Relaxed structures from a DFT study of an O vacancy near the interface of SiO2 on the polar faces of 4H-SiC (model 3)

They can include metastable forms and reference structures, such as a clean host or a free molecule. Learned potentials proposed many of the starting structures, and made any amorphous part.

A periodic cell (C91H8O61Si119, charge -1, net moment 1 μB), relaxed in r2SCAN:
279
Lattice="11.0972 0 0 -0.4268 11.089 0 -0.2774 0.1456 26.3739" pbc="T T T"
C 4.124 4.508 0.605
C 3.271 7.495 0.58
C 0.037 0.059 0.739
C 8.033 0.798 0.662
C 5.027 1.533 0.687
C 1.958 2.191 0.742
C 10.128 3.019 0.718
C 7.132 3.772 0.669
C 1.153 5.228 0.734
C 5.51 9.654 0.668
C 9.296 5.973 0.781
C 6.311 6.716 0.75
C 0.331 8.179 0.78
C 8.509 8.991 0.809
C 2.414 10.417 0.833
Si 3.714 2.76 1.227
Si 9.771 1.27 1.268
Si 6.736 2.034 1.301
Si 0.724 3.504 1.327
Si 8.847 4.249 1.313
Si 5.849 4.99 1.301
Si 2.863 5.749 1.26
Si 8.028 7.211 1.334
Si 5.011 7.949 1.292
Si 4.188 10.891 1.274
Si -0.107 6.462 1.359
Si 2.026 8.664 1.367
Si 10.227 9.452 1.398
Si 7.174 10.192 1.361
Si 1.624 0.551 1.612
C 9.726 1.28 3.19
C 6.723 2.025 3.188
C 3.718 2.764 3.154
C 0.743 3.502 3.218
C 8.851 4.24 3.205
C 5.855 4.984 3.187
C 2.88 5.735 3.169
C -0.101 6.462 3.24
C 8.013 7.22 3.218
C 5.005 7.945 3.187
C 7.162 10.167 3.23
C 4.165 10.892 3.187
C 2.035 8.669 3.251
C 10.173 9.429 3.272
C 1.61 0.547 3.4
Si 6.296 0.301 3.842
Si 8.435 2.512 3.831
Si 5.432 3.258 3.814
Si 2.454 4.003 3.822
Si 7.573 5.477 3.831
Si 4.579 6.219 3.826
Si 6.72 8.435 3.841
Si 3.34 1.051 3.879
Si 0.307 1.796 3.901
Si 10.561 4.739 3.854
Si 1.606 6.947 3.866
Si 9.722 7.699 3.873
Si 3.738 9.172 3.854
Si 0.763 9.889 3.939
Si 8.876 10.655 3.867
C 6.294 0.295 5.731
C 8.43 2.511 5.727
C 5.436 3.255 5.711
C 2.456 3.999 5.723
C 10.566 4.738 5.745
C 7.572 5.474 5.723
C 4.581 6.216 5.719
C 6.716 8.428 5.731
C 3.734 9.173 5.746
C 3.323 1.044 5.762
C 0.314 1.787 5.777
C 1.605 6.95 5.755
C 9.714 7.695 5.76
C 0.755 9.901 5.808
C 8.863 10.648 5.755
Si 6.717 2.021 6.35
Si 5.86 4.982 6.346
Si 1.604 0.552 6.405
Si 9.707 1.284 6.383
Si 3.735 2.772 6.368
Si 0.751 3.512 6.385
Si 8.858 4.242 6.356
Si 2.881 5.719 6.372
Si -0.102 6.463 6.386
Si 8.002 7.198 6.363
Si 5.009 7.936 6.367
Si 2.035 8.669 6.408
Si 10.137 9.415 6.411
Si 7.149 10.15 6.367
Si 4.165 10.893 6.382
C 6.713 2.014 8.229
C 3.725 2.767 8.245
C 8.864 4.243 8.233
C 5.855 4.98 8.227
C 8.005 7.196 8.239
C 5.003 7.931 8.248
C 7.146 10.14 8.248
C 1.596 0.551 8.292
C 9.708 1.277 8.254
C 0.753 3.509 8.269
C 2.874 5.718 8.256
C -0.098 6.47 8.271
C 2.028 8.672 8.29
C 10.135 9.416 8.295
C 4.153 10.889 8.258
Si 7.148 3.748 8.837
Si 10.98 0.054 8.937
Si 8.002 0.778 8.868
Si 4.995 1.532 8.876
Si 2.031 2.277 8.927
Si 10.139 2.998 8.88
Si 4.144 4.483 8.887
Si 1.172 5.234 8.914
Si 9.291 5.975 8.881
Si 6.299 6.708 8.866
Si 3.3 7.433 8.918
Si 0.321 8.192 8.946
Si 8.427 8.91 8.913
Si 5.434 9.654 8.885
Si 2.447 10.399 8.922
C 7.995 0.765 10.74
C 7.151 3.748 10.698
C 6.304 6.706 10.739
C 10.969 0.061 10.838
C 4.983 1.529 10.756
C 2.031 2.28 10.828
C 10.138 2.987 10.757
C 4.135 4.48 10.774
C 1.164 5.234 10.809
C 9.306 5.978 10.762
C 3.289 7.426 10.812
C 8.43 8.896 10.806
C 5.426 9.646 10.765
C 2.441 10.404 10.809
C 0.324 8.205 10.854
Si 6.71 2.014 11.291
Si 8.87 4.242 11.316
Si 5.861 4.978 11.308
Si 9.664 1.287 11.446
Si 0.73 3.507 11.425
Si 8.009 7.156 11.431
Si 5.007 7.913 11.389
Si 7.14 10.128 11.386
Si 4.152 10.886 11.403
Si 1.589 0.543 11.471
Si 3.745 2.771 11.477
Si 2.864 5.701 11.466
Si -0.095 6.479 11.464
Si 2.037 8.697 11.5
Si 10.126 9.43 11.509
C 6.705 1.993 13.1
C 8.895 4.252 13.136
C 5.844 4.981 13.122
C 1.589 0.579 13.338
C 0.697 3.517 13.304
C 5.018 7.878 13.26
C 7.118 10.107 13.258
C 4.171 10.883 13.282
C 9.614 1.301 13.385
C 3.776 2.777 13.449
C 2.858 5.679 13.411
C -0.07 6.492 13.382
C 8.012 7.103 13.356
C 2.086 8.71 13.396
C 10.097 9.447 13.406
Si 6.302 0.327 13.776
Si 6.727 8.347 13.84
Si 0.255 1.785 13.889
Si 8.274 2.651 13.869
Si 5.629 3.295 13.892
Si 10.505 4.766 13.891
Si 7.523 5.264 13.879
Si 4.619 6.138 13.856
Si 3.326 1.015 13.951
Si 2.383 3.931 14.034
Si 1.654 7.008 14.017
Si 9.701 7.7 13.995
Si 3.831 9.156 13.96
Si 8.767 10.643 13.986
Si 0.758 9.951 14.169
C 7.149 3.729 15.111
O 6.442 0.542 15.392
O 0.171 1.88 15.51
O 10.18 4.855 15.521
O 4.826 5.926 15.472
H 9.697 7.689 15.479
O 6.69 8.236 15.467
O 3.408 0.87 15.563
O 4.215 9.129 15.594
O 8.45 10.653 15.628
O 2.055 3.735 15.67
O 1.833 7.19 15.652
H 7.154 3.724 16.196
Si 7.104 11.077 16.447
Si 5.532 8.732 16.49
Si 1.086 2.709 16.562
Si 2.372 0.192 16.681
Si 10.516 4.929 17.098
Si 4.694 6.028 17.069
Si 1.885 6.781 17.21
O 6.297 9.927 17.282
O 1.869 1.631 17.437
O 7.903 1.173 17.466
O 0.032 3.498 17.52
O 3.165 5.855 17.514
O 0.561 5.967 17.478
O 5.201 7.514 17.506
O 5.506 4.842 17.791
O 2.945 10.725 17.887
O 9.336 5.528 18.05
O 1.888 7.898 18.385
Si 7.612 1.651 18.956
O 7.061 3.17 19.004
Si 5.759 4.108 19.203
Si 9.685 6.324 19.448
O 10.573 7.698 19.425
Si 2.668 10.598 19.456
O 6.546 0.683 19.721
O 4.511 3.2 19.692
Si 0.982 8.279 19.683
O 9.017 1.586 19.766
O 1.223 9.886 19.798
O 8.249 6.743 20.048
O 3.869 9.629 19.991
O 3.108 0.956 20.205
O 6.057 5.25 20.308
O 10.479 5.232 20.371
O 5.938 7.907 20.521
Si 3.905 2.209 20.833
Si 6.827 6.586 20.781
O 1.443 7.685 21.14
Si 4.831 8.95 21.081
Si 6.323 0.617 21.337
Si 9.097 1.695 21.367
O 5.104 1.591 21.74
O 2.982 3.078 21.828
O 9.455 3.201 21.779
Si 10.387 4.513 21.81
O 5.628 10.178 21.806
O 10.17 0.674 22.004
O 7.664 1.24 21.998
O 2.804 5.719 22.099
O 3.896 8.11 22.092
Si 2.513 7.304 22.29
O 7.126 6.395 22.369
O 0.715 4.147 22.451
Si 2.312 4.281 22.649
O 9.657 5.549 22.794
O 8.739 9.656 23.248
Si 8.269 6.005 23.43
Si 9.512 11.071 23.437
O 2.033 7.619 23.849
O -0.12 11.012 24.114
O 2.691 4.234 24.24
O 8.684 7.294 24.298
Si 8.065 8.753 24.413
O 9.046 0.848 24.464
O 7.763 4.932 24.501
O 6.458 8.626 24.517
O 5.275 4.139 24.607
O 7.152 2.444 24.657
O 3.966 9.134 24.686
O 5.975 11.115 24.66
O 4.097 6.427 24.762
Si 3.176 7.75 25.045
Si 3.923 4.846 25.118
Si 7.605 1.006 25.184
Si 6.757 3.889 25.192
Si 5.395 9.687 25.187
Si 0.824 0.394 25.559
O 1.364 1.97 25.694
O 8.547 9.448 25.784
O 1.748 10.551 25.782
H 4.757 1.66 25.962
H 9.884 3.186 25.993
H 0.823 5.367 26.009
H 6.052 6.859 26.029
H 9.054 6.133 26.067
H 0.053 8.336 26.057

A periodic cell (C91H8O61Si119), relaxed in r2SCAN:
279
Lattice="11.0972 0 0 -0.4268 11.089 0 -0.2774 0.1456 26.3739" pbc="T T T"
C 4.121 4.497 0.589
C 3.274 7.487 0.579
C 0.038 0.056 0.739
C 8.031 0.791 0.663
C 5.03 1.529 0.691
C 1.959 2.187 0.745
C 10.13 3.016 0.721
C 7.136 3.768 0.667
C 1.154 5.224 0.736
C 6.312 6.712 0.75
C 5.508 9.648 0.666
C 9.298 5.971 0.784
C 0.334 8.177 0.783
C 8.51 8.986 0.813
C 2.415 10.413 0.832
Si 3.716 2.755 1.226
Si 9.772 1.267 1.266
Si 6.738 2.031 1.301
Si 0.726 3.501 1.328
Si 8.85 4.246 1.313
Si 5.849 4.984 1.292
Si 2.866 5.741 1.254
Si 8.03 7.207 1.335
Si 5.012 7.944 1.291
Si 4.189 10.888 1.274
Si -0.104 6.46 1.36
Si 2.03 8.66 1.365
Si 10.23 9.45 1.399
Si 7.173 10.187 1.361
Si 1.625 0.547 1.612
C 9.732 1.28 3.193
C 6.73 2.026 3.192
C 3.725 2.765 3.157
C 0.749 3.503 3.223
C 8.857 4.241 3.208
C 5.861 4.984 3.184
C 2.887 5.734 3.169
C -0.094 6.463 3.244
C 8.019 7.22 3.222
C 5.012 7.945 3.19
C 7.167 10.167 3.234
C 4.172 10.892 3.191
C 2.042 8.67 3.254
C 10.18 9.429 3.277
C 1.617 0.547 3.403
Si 6.304 0.302 3.842
Si 8.443 2.513 3.83
Si 5.44 3.26 3.812
Si 2.462 4.005 3.821
Si 7.579 5.479 3.83
Si 4.586 6.219 3.824
Si 6.726 8.436 3.842
Si 3.347 1.052 3.879
Si 0.314 1.797 3.9
Si 10.568 4.74 3.855
Si 1.614 6.947 3.865
Si 9.729 7.7 3.873
Si 3.746 9.172 3.855
Si 0.771 9.89 3.94
Si 8.883 10.656 3.867
C 6.307 0.299 5.737
C 8.443 2.517 5.731
C 5.448 3.261 5.714
C 2.468 4.006 5.728
C 7.583 5.481 5.729
C 4.592 6.221 5.724
C 6.727 8.432 5.738
C 3.335 1.05 5.767
C 0.327 1.793 5.782
C 10.578 4.745 5.751
C 1.617 6.956 5.76
C 9.725 7.7 5.766
C 3.745 9.178 5.753
C 0.767 9.905 5.815
C 8.875 10.652 5.761
Si 6.73 2.028 6.347
Si 5.871 4.989 6.347
Si 1.617 0.558 6.403
Si 9.719 1.289 6.382
Si 3.748 2.779 6.367
Si 0.764 3.52 6.383
Si 8.869 4.249 6.355
Si 2.894 5.726 6.374
Si -0.089 6.47 6.388
Si 8.014 7.205 6.367
Si 5.02 7.94 6.37
Si 2.047 8.674 6.41
Si 10.15 9.419 6.411
Si 7.163 10.153 6.369
Si 4.178 10.899 6.382
C 6.729 2.025 8.23
C 8.879 4.255 8.238
C 5.87 4.992 8.236
C 1.614 0.56 8.299
C 9.725 1.286 8.258
C 3.742 2.779 8.251
C 0.77 3.52 8.274
C 2.891 5.731 8.268
C -0.081 6.482 8.282
C 8.022 7.209 8.253
C 5.018 7.938 8.261
C 2.044 8.681 8.302
C 10.154 9.425 8.304
C 7.166 10.145 8.257
C 4.171 10.897 8.265
Si 7.164 3.76 8.837
Si 10.998 0.063 8.933
Si 8.015 0.788 8.862
Si 5.012 1.543 8.873
Si 2.049 2.289 8.921
Si 10.155 3.01 8.875
Si 4.161 4.496 8.892
Si 1.189 5.247 8.917
Si 9.308 5.986 8.885
Si 6.317 6.718 8.872
Si 3.314 7.445 8.93
Si 8.453 8.922 8.926
Si 5.454 9.663 8.886
Si 2.466 10.408 8.921
Si 0.339 8.204 8.953
C 8.008 0.777 10.733
C 7.17 3.764 10.701
C -0.105 0.073 10.845
C 5.003 1.544 10.757
C 2.053 2.297 10.831
C 10.157 3.002 10.755
C 4.154 4.499 10.789
C 1.185 5.253 10.819
C 9.328 5.993 10.772
C 6.328 6.723 10.751
C 3.307 7.443 10.845
C 8.468 8.915 10.844
C 5.453 9.657 10.771
C 2.464 10.415 10.818
C 0.347 8.221 10.88
Si 6.73 2.031 11.286
Si 8.889 4.256 11.315
Si 5.884 4.994 11.314
Si 1.614 0.566 11.447
Si 9.672 1.301 11.423
Si 0.748 3.526 11.415
Si 8.034 7.169 11.445
Si 5.034 7.928 11.399
Si 7.164 10.147 11.393
Si 4.183 10.899 11.393
Si 3.769 2.788 11.473
Si 2.879 5.712 11.489
Si -0.077 6.489 11.476
Si 2.058 8.712 11.514
Si 10.165 9.451 11.536
C 6.726 2.013 13.097
C 8.917 4.269 13.137
C 5.868 5 13.131
C 1.617 0.614 13.329
C 9.616 1.312 13.341
C 0.718 3.534 13.294
C 5.044 7.894 13.272
C 7.15 10.124 13.269
C 4.205 10.896 13.273
C -0.051 6.504 13.399
C 8.042 7.125 13.374
C 3.805 2.794 13.46
C 2.874 5.689 13.46
C 2.102 8.74 13.461
C 10.169 9.482 13.513
Si 6.333 0.349 13.775
Si 0.239 1.812 13.829
Si 3.374 1.036 13.916
Si 8.295 2.667 13.861
Si 5.66 3.315 13.898
Si 10.525 4.772 13.893
Si 7.549 5.279 13.89
Si 4.647 6.154 13.873
Si 6.755 8.367 13.855
Si 9.728 7.7 14.036
Si 3.876 9.176 13.972
Si 8.787 10.679 14.006
Si 2.395 3.916 14.058
Si 1.66 7.013 14.062
Si 0.843 10.037 14.162
C 7.178 3.741 15.116
O 6.448 0.571 15.393
O 0.047 1.871 15.437
O 3.41 0.802 15.534
O 10.228 4.82 15.525
O 4.881 5.96 15.484
H 9.711 7.655 15.52
O 6.721 8.271 15.483
O 4.244 9.157 15.604
O 8.466 10.705 15.642
O 2.045 3.599 15.687
O 1.755 7.217 15.707
H 7.185 3.734 16.201
Si 0.995 2.604 16.516
Si 5.564 8.764 16.505
Si 1.874 11.147 16.474
Si 7.114 11.127 16.458
Si 10.522 4.851 17.112
Si 4.731 6.064 17.08
O 1.642 1.347 17.281
Si 1.867 6.732 17.252
O 6.311 9.972 17.29
O 7.916 1.232 17.461
O -0.002 3.39 17.521
O 0.611 5.821 17.522
O 3.196 5.867 17.486
O 5.218 7.553 17.52
O 2.614 10.425 17.729
O 5.541 4.885 17.807
O 9.322 5.468 18.015
O 1.821 7.808 18.456
Si 7.607 1.68 18.96
O 7.043 3.191 19.027
Si 5.721 4.103 19.208
Si 9.604 6.243 19.439
O 10.483 7.625 19.419
Si 2.548 10.5 19.352
O 4.457 3.163 19.582
O 6.532 0.681 19.666
Si 0.883 8.194 19.733
O 8.996 1.615 19.789
O 1.14 9.805 19.836
O 3.825 9.611 19.851
O 3.058 0.922 19.966
O 8.147 6.647 19.991
O 10.397 5.146 20.351
O 5.95 5.201 20.372
O 5.855 7.855 20.497
Si 3.822 2.16 20.7
Si 6.751 6.543 20.789
Si 4.747 8.931 20.996
O 1.304 7.6 21.191
Si 6.26 0.593 21.274
Si 9.035 1.687 21.398
O 4.993 1.526 21.628
O 2.897 3.036 21.695
O 5.555 10.15 21.717
Si 10.346 4.482 21.823
O 9.394 3.181 21.857
O 10.114 0.655 22.001
O 7.579 1.225 21.975
O 3.769 8.143 22.005
O 2.788 5.692 22.076
Si 2.446 7.266 22.291
O 0.69 4.13 22.435
O 7.109 6.399 22.367
Si 2.296 4.236 22.595
O 9.648 5.57 22.771
O 8.745 9.632 23.253
Si 8.258 6.001 23.424
Si 9.502 11.054 23.442
O 2.012 7.588 23.857
O -0.124 11.024 24.108
O 2.724 4.166 24.174
O 8.668 7.277 24.31
Si 8.06 8.74 24.419
O 9.029 0.828 24.46
O 7.775 4.909 24.485
O 6.454 8.619 24.517
O 5.287 4.133 24.598
O 7.145 2.43 24.657
O 4.074 6.399 24.744
O 3.963 9.106 24.673
O 5.958 11.105 24.657
Si 3.168 7.728 25.042
Si 3.917 4.815 25.089
Si 7.591 0.991 25.184
Si 6.764 3.879 25.188
Si 5.384 9.675 25.184
Si 0.825 0.395 25.557
O 1.365 1.97 25.697
O 8.544 9.44 25.787
O 1.749 10.551 25.78
H 4.76 1.657 25.966
H 9.887 3.186 25.996
H 0.821 5.364 26.01
H 6.054 6.858 26.028
H 9.057 6.131 26.069
H 0.055 8.333 26.059

A periodic cell (C91H8O61Si119, charge +1, net moment 1 μB), relaxed in r2SCAN:
279
Lattice="11.0972 0 0 -0.4268 11.089 0 -0.2774 0.1456 26.3739" pbc="T T T"
C 4.126 4.502 0.602
C 3.272 7.489 0.582
C 0.038 0.054 0.736
C 8.033 0.791 0.659
C 5.029 1.528 0.685
C 1.959 2.186 0.738
C 10.129 3.014 0.714
C 7.134 3.766 0.666
C 1.155 5.223 0.732
C 6.312 6.711 0.749
C 5.51 9.648 0.665
C 9.297 5.969 0.78
C 0.332 8.175 0.779
C 8.509 8.985 0.807
C 2.415 10.412 0.831
Si 3.716 2.754 1.22
Si 9.772 1.265 1.258
Si 6.737 2.029 1.294
Si 0.726 3.499 1.318
Si 8.848 4.243 1.305
Si 5.851 4.984 1.294
Si 2.865 5.743 1.254
Si 8.029 7.206 1.327
Si 5.012 7.943 1.287
Si 4.189 10.886 1.266
Si -0.105 6.457 1.352
Si 2.027 8.66 1.362
Si 10.228 9.448 1.39
Si 7.174 10.187 1.354
Si 1.624 0.546 1.606
C 9.728 1.276 3.188
C 6.725 2.021 3.187
C 3.721 2.76 3.153
C 0.745 3.498 3.216
C 8.853 4.236 3.203
C 5.859 4.98 3.186
C 2.883 5.73 3.168
C -0.099 6.458 3.239
C 8.015 7.216 3.217
C 5.008 7.94 3.187
C 7.164 10.163 3.229
C 4.168 10.888 3.186
C 2.037 8.665 3.251
C 10.175 9.425 3.271
C 1.612 0.543 3.398
Si 6.299 0.297 3.832
Si 8.437 2.508 3.821
Si 5.435 3.254 3.805
Si 2.457 3.999 3.812
Si 10.563 4.734 3.844
Si 7.576 5.474 3.822
Si 4.582 6.214 3.817
Si 6.722 8.431 3.832
Si 3.741 9.168 3.845
Si 3.343 1.047 3.869
Si 0.309 1.792 3.89
Si 1.608 6.942 3.856
Si 9.724 7.695 3.862
Si 0.765 9.885 3.929
Si 8.877 10.652 3.857
C 6.299 0.292 5.731
C 8.434 2.508 5.726
C 5.44 3.252 5.711
C 2.459 3.996 5.723
C 10.569 4.735 5.744
C 7.576 5.471 5.724
C 4.585 6.213 5.72
C 6.72 8.425 5.732
C 3.738 9.17 5.745
C 3.327 1.042 5.761
C 0.317 1.784 5.776
C 1.609 6.946 5.754
C 9.717 7.691 5.759
C 0.758 9.898 5.807
C 8.866 10.645 5.754
Si 6.721 2.018 6.338
Si 8.861 4.239 6.344
Si 5.864 4.98 6.335
Si 1.608 0.55 6.387
Si 9.709 1.282 6.369
Si 3.739 2.769 6.355
Si 0.755 3.51 6.371
Si 2.885 5.716 6.36
Si -0.098 6.459 6.372
Si 8.005 7.195 6.352
Si 5.013 7.933 6.355
Si 2.039 8.665 6.391
Si 10.14 9.412 6.394
Si 7.153 10.146 6.356
Si 4.17 10.891 6.367
C 6.718 2.012 8.229
C 3.73 2.766 8.246
C 8.868 4.241 8.234
C 5.859 4.979 8.229
C 8.009 7.195 8.242
C 1.601 0.549 8.29
C 9.712 1.276 8.253
C 0.757 3.507 8.269
C 2.879 5.716 8.258
C -0.095 6.466 8.27
C 5.008 7.928 8.251
C 2.033 8.669 8.287
C 10.139 9.414 8.293
C 7.152 10.138 8.252
C 4.161 10.887 8.256
Si 7.151 3.747 8.828
Si 10.983 0.055 8.91
Si 8.006 0.778 8.858
Si 5.002 1.531 8.863
Si 2.036 2.278 8.905
Si 10.142 2.997 8.868
Si 4.15 4.483 8.876
Si 1.176 5.231 8.902
Si 9.294 5.972 8.869
Si 6.303 6.704 8.857
Si 3.306 7.431 8.899
Si 0.325 8.186 8.919
Si 8.433 8.908 8.898
Si 5.441 9.652 8.873
Si 2.457 10.398 8.894
C 8.002 0.765 10.742
C 7.153 3.748 10.697
C 6.308 6.707 10.742
C 10.975 0.059 10.836
C 4.99 1.529 10.755
C 2.038 2.284 10.829
C 10.142 2.986 10.757
C 4.138 4.482 10.777
C 1.169 5.231 10.812
C 9.31 5.975 10.762
C 3.298 7.423 10.818
C 0.328 8.199 10.85
C 8.436 8.895 10.819
C 5.436 9.645 10.766
C 2.451 10.401 10.799
Si 6.717 2.017 11.285
Si 8.869 4.239 11.306
Si 5.867 4.978 11.304
Si 1.601 0.553 11.402
Si 9.664 1.293 11.436
Si 0.728 3.508 11.417
Si 8.012 7.147 11.427
Si 5.02 7.913 11.384
Si 2.05 8.684 11.434
Si 7.145 10.135 11.383
Si 4.169 10.887 11.383
Si 3.757 2.774 11.46
Si 2.866 5.696 11.461
Si -0.096 6.466 11.452
Si 10.125 9.423 11.453
C 6.71 1.995 13.1
C 8.892 4.251 13.13
C 5.845 4.984 13.123
C 1.602 0.579 13.328
C 0.7 3.51 13.311
C 5.018 7.881 13.264
C 7.132 10.107 13.262
C 4.183 10.882 13.277
C 9.621 1.304 13.394
C 2.86 5.684 13.42
C -0.071 6.482 13.381
C 8.014 7.105 13.359
C 2.085 8.707 13.405
C 10.114 9.442 13.445
C 3.778 2.779 13.451
Si 6.32 0.333 13.778
Si 6.73 8.348 13.848
Si 0.766 9.942 13.786
Si 3.364 1.02 13.911
Si 0.247 1.794 13.887
Si 8.272 2.659 13.874
Si 5.641 3.3 13.896
Si 10.493 4.756 13.887
Si 7.524 5.262 13.883
Si 4.626 6.138 13.866
Si 2.387 3.939 14.03
Si 1.64 6.983 14.03
Si 9.696 7.66 14.008
Si 3.861 9.163 13.968
Si 8.755 10.666 14.006
C 7.152 3.732 15.117
O 6.439 0.54 15.396
O 3.428 0.853 15.545
O 0.273 1.795 15.518
O 10.159 4.835 15.511
O 4.83 5.929 15.478
H 9.693 7.673 15.491
O 6.688 8.241 15.472
O 4.211 9.142 15.602
O 8.451 10.658 15.642
O 2.061 3.745 15.672
O 1.787 7.252 15.655
H 7.155 3.729 16.203
Si 5.534 8.728 16.503
Si 7.098 11.085 16.468
Si 1.074 2.754 16.552
Si 2.536 0.391 16.79
Si 10.475 4.928 17.096
Si 4.684 6.026 17.079
Si 1.856 6.788 17.212
O 6.284 9.933 17.288
O 0.549 5.94 17.439
O 7.899 1.181 17.476
O 1.904 1.715 17.478
O -0.012 3.48 17.495
O 3.142 5.87 17.483
O 5.188 7.514 17.51
O 5.471 4.831 17.801
O 2.866 10.66 17.922
O 9.306 5.523 18.042
O 1.833 7.901 18.383
Si 7.602 1.654 18.976
O 7.039 3.168 18.998
Si 5.729 4.092 19.218
O 10.537 7.662 19.43
Si 9.646 6.288 19.469
Si 2.624 10.551 19.539
O 6.53 0.676 19.718
O 4.483 3.163 19.675
Si 0.938 8.238 19.713
O 9.007 1.594 19.777
O 1.175 9.855 19.824
O 3.845 9.598 19.994
O 8.208 6.697 20.052
O 3.079 0.941 20.188
O 6.008 5.226 20.328
O 10.458 5.184 20.351
O 5.911 7.879 20.521
Si 3.883 2.195 20.842
Si 6.792 6.555 20.807
O 1.42 7.649 21.149
Si 4.818 8.922 21.099
Si 6.309 0.6 21.34
Si 9.083 1.688 21.386
O 5.075 1.559 21.734
O 2.953 3.059 21.821
O 9.428 3.195 21.802
Si 10.371 4.499 21.817
O 5.612 10.159 21.796
O 10.159 0.662 22.001
O 7.644 1.229 21.996
O 2.79 5.698 22.103
O 3.866 8.096 22.095
Si 2.492 7.277 22.311
O 7.099 6.376 22.387
O 0.698 4.135 22.457
Si 2.295 4.263 22.662
O 9.645 5.572 22.759
O 8.737 9.643 23.246
Si 8.264 5.997 23.435
Si 9.51 11.058 23.44
O 2.015 7.607 23.859
O -0.119 11.007 24.109
O 2.693 4.212 24.243
O 8.675 7.283 24.303
Si 8.06 8.745 24.413
O 9.042 0.841 24.458
O 7.789 4.905 24.498
O 6.453 8.616 24.513
O 5.284 4.149 24.599
O 7.138 2.43 24.653
O 3.96 9.124 24.683
O 5.97 11.103 24.654
O 4.083 6.42 24.756
Si 3.169 7.744 25.049
Si 3.925 4.839 25.115
Si 7.6 0.995 25.179
Si 6.761 3.88 25.187
Si 5.39 9.678 25.183
Si 0.827 0.389 25.554
O 1.367 1.964 25.692
O 8.542 9.444 25.781
O 1.749 10.543 25.78
H 4.758 1.655 25.96
H 9.885 3.182 25.99
H 0.825 5.363 26.007
H 6.052 6.854 26.027
H 9.055 6.129 26.065
H 0.055 8.331 26.054
